First-principles data

| compound | symmetry | system | functional | vacuum work function [eV] |
|---|---|---|---|---|
| WNi3Zn2 (1 1 0) surface | P4/mmm | 3.8 Å film | HSE | 4.2 |
| FeNi2 | - | slab model of the (001) surface, about 9 Å thick, with Pt for the outermost Fe | GGA-PBEsol | 5.2 |
| HfTiMoCu (1 1 0) surface | P4mm | 9.1 Å film | HSE | 4.4 |
| Pt3Pd2Ga (0 1 0) surface | C2/m | 4.2 Å film | HISS | 5.1 |